Calculated properties

compound  symmetry  system  method  remark  defect formation energy [eV]
RbYS2  R-3m, No. 166  neutral rubidium vacancy (V_Rb), pure-element reservoirs, 28-atom supercell  MACE-MPA-0 (machine-learned potential)  -  2.15
2H-CuInO2  -  neutral indium vacancy (V_In), pure-element reservoirs, 32-atom supercell  DFT (PBEsol)  -  6.07
CuZn  R-3m, No. 166  neutral antisite copper on the zinc sublattice (Cu_Zn), 32-site supercell, μ_Cu at the Cu-rich limit  DFT (PBEsol)  -  -0.14
GeSi15  P3m1, No. 156  neutral silicon vacancy (V_Si) (site 13 of 15), 48-site supercell, μ_Ge at the Ge-rich limit  MACE-MPA-0 (machine-learned potential)  doubtful  2.77
W2MoS4Se2  P3m1, No. 156  neutral antisite molybdenum on the tungsten sublattice (Mo_W) (site 1 of 2), pure-element reservoirs, 36-atom supercell  vdW-DF-cx  doubtful: it includes the strain energy of another functional's geometry  -0.39
Hf3ZrO8  I-42m, No. 121  neutral oxygen vacancy (V_O) (next to 2 Hf), pure-element reservoirs, 24-atom supercell  vdW-DF-cx  doubtful: it includes the strain energy of another functional's geometry  6.38
AgCuS  Cmcm, No. 63  neutral copper vacancy (V_Cu), pure-element reservoirs, 24-atom supercell  MACE-MPA-0 (machine-learned potential)  -  0.43
Cd4Se3S  P-43m, No. 215  neutral antisite sulfur on the selenium sublattice (S_Se), pure-element reservoirs, 32-atom supercell  MACE-MPA-0 (machine-learned potential)  -  0.01
Li2Cu2SeTe  P4mm, No. 99  neutral antisite tellurium on the selenium sublattice (Te_Se), pure-element reservoirs, 24-atom supercell  optB88-vdW  -  0.54
SiGe  Pmma  neutral Si-on-Ge antisite, 32-atom cell, Ge-rich  DFT (PBEsol)  -  -0.04
TaW7N8  Pm, No. 6  neutral tungsten vacancy (V_W) (site 2 of 7), pure-element reservoirs, 32-atom supercell  DFT-LDA  doubtful: it includes the strain energy of another functional's geometry  -1.44
full-Heusler Co2MnGa  -  neutral cobalt vacancy (V_Co), pure-element reservoirs, 32-atom supercell  DFT-LDA  doubtful: it includes the strain energy of another functional's geometry  1.45